tetragonal hafnium zirconium titanium oxide (Hf2ZrTiO8) [P-42m] | PBEsol (remark: doubtful: it includes the strain energy of another functional's geometry) | ΔHf -3.42 eV atom⁻¹
10H-SiC [P3m1], +1.2% biaxial strain in the (0001) plane | GFN1-xTB (tight binding) | calculated Eg 2.30 eV [experiment: unstrained SiC (4H, P63mc): band gap 3.23 eV (approximate)]
monoclinic AsLa5N4 [C2/m] | PET-MAD-S 1.6 (machine-learned potential) | K0 85 GPa
cubic scandium titanium nitride (Sc3TiN4) [Pm-3m], under biaxial strain of -1.5% in the (110) plane | PBE | average volume per atom 10.7 Å³ per atom
rhombohedral lithium titanium molybdenum oxide (Li2TiMoO6) [R3] | PBE | average volume per atom 10.4 Å³ per atom
triclinic Pb5S4Se2Sn [P1], under biaxial strain of +0.5% in the (001) plane | PBEsol | length of lattice vector a 4.222 Å | lattice parameter b 8.446 Å | cell parameter along the c axis 9.395 Å | density 7.535 g/cm3 | mean nearest-neighbour distance 2.916 Å | perpendicular strain ε⊥ along the (001) normal -0.078 %
orthorhombic BaHfO6SrTi [Pmmm], uniaxially strained by +1.5% along [001], zero transverse strain | PBEsol | calculated Eg 2.21 eV
monoclinic hafnium tantalum niobium carbide (Hf2TaNb2C5) [C2/m] | PET-OMat-S (machine-learned potential) | frequency of the lowest Γ-point optical mode (negative values denote imaginary frequencies) 123.7 1/cm
Sn4S3Se2Te3 [Pm], -2.4% uniaxial strain along [010] | PBE+D3(BJ) | length of lattice vector a 6.721 Å | lattice parameter b 3.767 Å | cell parameter along the c axis 12.48 Å | density 5.840 g/cm3 | mean nearest-neighbour distance 2.729 Å | minimum first-shell distance around Te 2.908 Å
tetragonal strontium zirconium hafnium oxide (Sr2ZrHfO6) [P4mm] | SevenNet-0 (machine-learned potential) | frequency of the lowest Γ-point optical mode (negative values denote imaginary frequencies) 48.01 1/cm
cubic ordered Al0.75Ga0.25As [P-43m], under biaxial strain of +3% in the (111) plane | r2SCAN (remark: doubtful: it includes the strain energy of another functional's geometry) | energy relative to the unstrained structure 36.44 meV/atom
Ba2ZrSnO6 [Fm-3m], -0.75% uniaxial strain along [111] | PBE (remark: doubtful) | directionally averaged hole effective mass (harmonic mean) 1.227 mₑ
monoclinic ordered Sn0.5Si0.5O2 [P2] | PBEsol | ΔHf -2.11 eV atom⁻¹
triclinic aluminum tin oxide (Al2SnO5) [P-1], +1.6% (001) biaxial strain, out-of-plane dimension fixed | PBE | energy relative to the unstrained structure 4.790 meV/atom | average in-plane normal stress (+ tensile, − compressive) 4.497 GPa
wurtzite BeO, under biaxial strain of +1.6% in the (10-10) plane | PBEsol | cell parameter along the c axis 4.448 Å | density 2.943 g/cm3 | mean nearest-neighbour distance 1.648 Å | minimum first-shell distance around Be 1.648 Å | maximum first-shell bond length around beryllium 1.676 Å | perpendicular strain ε⊥ along the (10-10) normal -0.762 % [experiment: unstrained BeO (P63mc): density 3 g/cm³ (fiber); unstrained BeO (wurtzite, P63mc): a = 2.698, c = 4.379 Å]
trigonal Al3AsP2 [P3m1] | HSE06 | calculated Eg 2.10 eV